According to r2SCAN ΔSCF on r2SCAN+rVV10 geometries, a surface Hf atom (bonded to 6 O, and to O of the adsorbate; 3.2 Å below the adsorbate-free surface's top heavy atom) beside intact adsorbed SiMe3(OEt) on am-HfO2 with a surface OH concentration of 6.7 per nm² (surface concentration Γ = 0.84 nm⁻²) (remark: its lab check passed, but had no case like this; one small patch, and a learned potential made the glass; less sure for a transition metal in a compound) has a Hf 4f7/2 CLS relative to the substrate component of 0.33 eV, a Hf 4f7/2 CLS in the initial-state approximation, relative to the substrate peak of 0.26 eV and a core-hole screening contribution to the Hf 4f7/2 BE shift relative to the substrate signal of 0.07 eV.